Compound; Case; Theory; Remark; Highest-frequency Γ mode without LO–TO splitting [cm⁻¹]
SnGeSe2; sheet; DFT (PBEsol); without LO-TO splitting; 224